{"compound": "Ti4TaAl5", "space_group": "P4/mmm", "method": "LDA", "volume per atom [Å³ per atom]": 15.5}